PtPbTeO6 (space group P-31c, #163) was studied in DFT (r2SCAN), where its distance to the next valence band equals 0.03 eV.
CoCdIO6 (space group P312, #149) was studied in DFT (r2SCAN), where its distance to the next valence band equals 0.00 eV.
BiY3O7 (space group P-1, #2) was studied in DFT (r2SCAN), where its distance to the next valence band equals 0.00 eV.
Within r2SCAN+rVV10, potassium thioarsenite (K3AsS3) (space group P213, #198) is found to have a distance to the next valence band of 0.00 eV.
Pb2SBr2 (space group Cmcm, #63) was studied in r2SCAN+rVV10, where its distance to the next valence band equals 0.20 eV.
Within r2SCAN+rVV10, LiAl2(OH)6Br (space group P63/mcm) is found to have a distance to the next valence band of 0.00 eV.
Within r2SCAN+rVV10, C2H6N8O3Pb (space group P21/c, #14) is found to have a distance to the next valence band of 0.00 eV.
AuBa8P5 (space group I-4, #82) was studied in r2SCAN+rVV10, where its distance to the next valence band equals 0.01 eV.
Within DFT (r2SCAN), Sn2Zn2RbCs3 (space group Pm, #6) is found to have a distance to the next valence band of 0.58 eV.
FeSi-type osmium monosilicide was studied in DFT (r2SCAN), where its distance to the next valence band equals 0.16 eV.
Within DFT (r2SCAN), Li4O3H3Cl (space group P21/m, #11) is found to have a distance to the next valence band of 0.00 eV.
Within DFT (r2SCAN), PtCuAgF6 (space group P42nm, #102) is found to have a distance to the next valence band of 0.00 eV.
Within r2SCAN+rVV10, C17H13AgClN3S (space group P-1, #2) is found to have a distance to the next valence band of 0.19 eV.
Within DFT (r2SCAN), ScBa2HO3 (space group I4mm, #107) is found to have a distance to the next valence band of 0.17 eV.
Within DFT (r2SCAN), Cr2SrTl2O8 (space group R-3m, #166) is found to have a distance to the next valence band of 0.47 eV.
ZnSrF4 (space group P21/c, #14) was studied in DFT (r2SCAN), where its distance to the next valence band equals 0.00 eV.
Within DFT (r2SCAN), Cs4B9S9 (space group P-1, #2) is found to have a distance to the next valence band of 0.00 eV.
Within r2SCAN+rVV10, Rb3Tl2AgCl6 (space group C2/m) is found to have a distance to the next valence band of 0.00 eV.
Within r2SCAN+rVV10, aluminum thiophosphate (AlPS4) (space group P222, #16) is found to have a distance to the next valence band of 0.69 eV.
In3TlNa4O8 (space group R-3m, #166) was studied in DFT (r2SCAN), where its distance to the next valence band equals 0.00 eV.
Within DFT (r2SCAN), RaAuO2 (space group C2/m) is found to have a distance to the next valence band of 0.22 eV.
Within r2SCAN+rVV10, LaI2F (space group R3m) is found to have a distance to the next valence band of 0.00 eV.
Within r2SCAN+rVV10, Ra2IBrF2 (space group P4mm, #99) is found to have a distance to the next valence band of 0.00 eV.
Bi3NaO4I2 (space group Amm2, #38) was studied in DFT (r2SCAN), where its distance to the next valence band equals 0.07 eV.